AM05 gives HgCd4Se5 (space group R3m, #160) (remark: doubtful: the gap is so narrow that the bands may be inverted) a harmonic mean of the directional hole effective masses of 0.082 m_0.

r2SCAN gives NaVOBr3Cl (space group P1, #1) (remark: doubtful) a harmonic mean of the directional hole effective masses of 1.366 m_0.

r2SCAN predicts that Ga5P3Se3 (space group Pmm2, #25) has a harmonic mean of the directional hole effective masses of 0.625 m_0.

PBEsol gives In2Al4P3As3 (space group P3m1) a harmonic mean of the directional hole effective masses of 0.278 m_0, a polycrystalline shear modulus in the Voigt-Reuss-Hill approximation of 36.32 GPa, a VRH Young's modulus of 93.34 GPa, an elastic tensor component C11 of 125.2 GPa and an elastic tensor component C12 of 51.51 GPa.

LDA gives Rb2Na2TiSe4 (space group C222, #21) a harmonic mean of the directional hole effective masses of 1.014 m_0.

r2SCAN gives rubidium hexachlorostannate (Rb2SnCl6) (space group P-3m1, #164) (remark: doubtful) a harmonic mean of the directional hole effective masses of 1.738 m_0.

PBEsol gives Rb2LiOCl (space group P4/mmm) (remark: doubtful) a harmonic mean of the directional hole effective masses of 1.514 m_0.

PBEsol predicts that MgAgCl3 (space group P-31m, #162) (remark: doubtful) has a harmonic mean of the directional hole effective masses of 1.636 m_0.